Calculated properties

DFT-HSE06 gives HfSi (Fm-3m) an average DOS within approximately ±0.2 eV of the Fermi level of 0.192 states/eV per atom and a mean carrier speed at the Fermi energy of 5.823 10⁵ m/s.